Calculated properties

At the DFT-r2SCAN level, orthorhombic RhRuMg2As2 (space group Ibam) shows a 4p-projected electron count per As site in the occupied bands of 4.0 and a normalized first moment of the occupied As 4p projected density of states about EF of -4.59 eV.
At the r²SCAN+rVV10 level, monoclinic In2GeI8 (space group C2/m) shows a ΔHf of -0.50 eV/atom.
At the DFT-r2SCAN level, tetragonal Ir4RhV5 (space group P4/mmm) shows an atomic volume of 13.7 Å³ per atom.
According to DFT-HSE06, Fr2NaVF6 (space group C2/m) has a theoretical bandgap energy of 3.58 eV.
According to DFT-r2SCAN, monoclinic CrAuS4 (space group P2/m) has a max. atomic-sphere spin moment ms of 2.73 μ_B.
According to DFT-r2SCAN, tetragonal MoNb4Ta3 (space group P4/mmm) has a product of resistivity and electron mean free path along the least favourable axis of 6.81 ×10⁻¹⁶ Ω m².
According to r²SCAN+rVV10 shifted to the HSE06 gap, orthorhombic MnGdTlSe3 (space group Cmcm) has a refractive index along the a axis at 589 nm of 2.97, a refractive index along the b axis at 589 nm of 2.79 and a c-axis refractive index at 589 nm of 2.95.
At the DFT-r2SCAN level, Co2RuIr2 (space group P-3m1) (remark: metallic, and in good metals electrons carry most of the heat) shows a bulk-to-shear modulus ratio of 1.74, a compressional wave velocity of 5.77 km s⁻¹, a transverse speed of sound of 3.29 km s⁻¹, an average speed of sound of 3.66 km s⁻¹, a ΘD of 464 K and a κ_min of 1.2 W m-1 K-1.
According to r²SCAN+rVV10, monoclinic SnGaS3 (space group P21) has a 3p-projected electron count per S site in the occupied bands of 4.5 and a normalized first moment of the occupied S 3p projected density of states about EF of -3.69 eV.
At the DFT-r2SCAN level, orthorhombic AuCs2BrF8 (space group Immm) shows a ΔHf of -1.86 eV/atom.
At the r²SCAN+rVV10 level, rhombohedral InSbS2 (space group R-3m) shows an elastic constant C11 of 92.9 GPa, an elastic constant C12 of 42.8 GPa, an elastic constant C13 of 34.8 GPa, an elastic constant C33 of 230 GPa, an elastic constant C44 of 5.6 GPa and an elastic constant C14 of 2.2 GPa.
At the r²SCAN+rVV10 level, orthorhombic PdCs2Sb2 (space group Cmcm) shows a closest Pd–Sb contact distance of 2.67 Å, a closest Cs–Pd contact distance of 3.44 Å and a closest Cs–Sb contact distance of 3.84 Å.
According to r²SCAN+U shifted to the HSE06 gap, cubic U2KO6 (space group F-43m) has a static refractive index n(0) of 2.07, an optical permittivity ε_opt of 4.28, an optical constant n at 589 nm of 2.14, an Abbe no. of 21, a direct-transition absorption onset at α = 1 × 10⁴ cm⁻¹ of 4.43 eV and a theoretical onset energy in excess of the band gap Eg of 1.43 eV.
According to DFT-r2SCAN, tetragonal In2Rh5Zr (space group I4/mmm) has a 4d-projected electron count per Zr site in the occupied bands of 2.8, a normalized first moment of the occupied Zr 4d projected density of states about EF of -2.89 eV, a 4d-projected electron count per Rh site in the occupied bands of 8.3, a normalized first moment of the occupied Rh 4d projected density of states about EF of -2.54 eV, a 5s-projected electron count per In site in the occupied bands of 1.0 and a normalized first moment of the occupied In 5s projected density of states about EF of -6.83 eV.
According to DFT-r2SCAN, monoclinic GaAg3La6 (space group P21/m) has a ΔHf of -0.28 eV/atom.
At the DFT-r2SCAN level, cubic Rh7Ca4P6 (space group Im-3m) shows a 4d-projected electron count per Rh site in the occupied bands of 8.4, a normalized first moment of the occupied Rh 4d projected density of states about EF of -2.88 eV, a 3p-projected electron count per P site in the occupied bands of 3.8 and a normalized first moment of the occupied P 3p projected density of states about EF of -4.16 eV.
According to DFT-r2SCAN, tetragonal Sn2GaIn (space group P4/mmm) has a free-carrier plasma energy without interband screening of 10.00 eV, a lowest principal unscreened plasma frequency of 9.36 eV, a lowest plasmon frequency of 12.61 eV, a plasmonic figure of merit −ε′/ε″ at 633 nm of 1.6, a solar absorptance of an opaque sample of 12 % and a light transmittance τv of a 10 nm layer of 11 %.
According to DFT-r2SCAN, Sr2PtP3 (space group Fmmm) has a free-carrier plasma energy without interband screening of 3.20 eV, a lowest principal unscreened plasma frequency of 1.60 eV, a lowest plasmon frequency of 13.66 eV, a solar absorptance of an opaque sample of 59 %, a light transmittance τv of a 10 nm layer of 32 % and a bandwidth of hyperbolic dispersion of 0.12 eV.
At the DFT-r2SCAN level, orthorhombic VHfAs (space group Pnma) shows a K0 of 137 GPa.
At the DFT-r2SCAN level, SrScSn (space group Pnma) shows a magnetic moment per atom of 0.33 μ_B/atom.
According to DFT-r2SCAN, orthorhombic Mn2HfSiC (space group Cmcm) has a magnetic moment per atom of 0.00 μ_B/atom.
According to DFT-r2SCAN, RbCoC4O4 (space group C2/c) has a principal component of the electric field gradient at the rubidium site of 3.50 ×10²¹ V/m², a quadrupole asymmetry parameter for rubidium of 0.63, an absolute value of the nuclear quadrupole coupling constant of rubidium of 11.3 MHz, a highest pure quadrupole resonance frequency of rubidium of 6.01 MHz, a principal component of the electric field gradient at the cobalt site of 0.84 ×10²¹ V/m² and a quadrupole asymmetry parameter for cobalt of 0.56.
At the DFT-r2SCAN level, Li4Pd2TlGe (space group P-4m2) shows a 4s-projected electron count per Ge site in the occupied bands of 1.5, a normalized first moment of the occupied Ge 4s projected density of states about EF of -8.88 eV, a 4p-projected electron count per Ge site in the occupied bands of 3.3 and a normalized first moment of the occupied Ge 4p projected density of states about EF of -2.89 eV.
According to r²SCAN+U, rhombohedral InNi2SbO6 (space group R3) has a magnetic moment per atom of 0.00 μ_B/atom.
According to DFT-r2SCAN, rhombohedral Be3YAs3 (space group R-3) has a principal component of the electric field gradient at the yttrium site of -1.21 ×10²¹ V/m², a quadrupole asymmetry parameter for yttrium of 0.00, a principal component of the electric field gradient at the beryllium site of -0.102 ×10²¹ V/m², a quadrupole asymmetry parameter for beryllium of 0.29, an absolute value of the nuclear quadrupole coupling constant of beryllium of 0.130 MHz and a highest pure quadrupole resonance frequency of beryllium of 0.066 MHz.
According to DFT-r2SCAN, hexagonal Ru3Zr3SiP2 (space group P-62m) has a mean imaginary part of the interband dielectric function from 800 to 2500 nm of 24.
At the DFT-r2SCAN level, hexagonal Sn4Pd6Ba (space group P-6m2) shows a ΔHf of -0.60 eV/atom.
According to r²SCAN+rVV10, tetragonal MgK2GeSe4 (space group I-42m) has a VB1–VB2 splitting of 0.00 eV.
According to DFT-r2SCAN, orthorhombic FeMn3 (space group Immm) has a plasma energy ħω_p of 2.95 eV, a Fermi-surface rms average of vF of 2.35 ×10⁵ m/s, a figure of merit ρ0λ of 15.1 ×10⁻¹⁶ Ω m², a min. plasma freq. of 2.53 eV, a Drude plasma energy (maximum over directions) of 3.62 eV and a ρ0λ along the best axis of 10.8 ×10⁻¹⁶ Ω m².
According to DFT-r2SCAN, tetragonal Zn2Rh4Y2B (space group I4/mmm) has a free-carrier plasma energy without interband screening of 4.12 eV, a lowest principal unscreened plasma frequency of 4.04 eV, a lowest plasmon frequency of 13.61 eV, a solar absorptance of an opaque sample of 45 %, a light transmittance τv of a 10 nm layer of 24 % and a bandwidth of hyperbolic dispersion of 0.00 eV.
At the DFT-r2SCAN level, orthorhombic Sn6NiLu2 (space group Cmmm) shows a 5d-projected electron count per Lu site in the occupied bands of 2.3, a normalized first moment of the occupied Lu 5d projected density of states about EF of -2.56 eV, a 4f-projected electron count per Lu site in the occupied bands of 14, a normalized first moment of the occupied Lu 4f projected density of states about EF of -5.39 eV, a 3d-projected electron count per Ni site in the occupied bands of 8.9 and a normalized first moment of the occupied Ni 3d projected density of states about EF of -2.16 eV.
At the r²SCAN+rVV10 level, orthorhombic CaLiNaI4 (space group Imma) shows an E_hull of 14 meV/atom, a cohesive energy of 3.13 eV/atom, a mass per unit volume of 3.78 g/cm^3 and a formation energy with SOC of -1.572 eV/atom.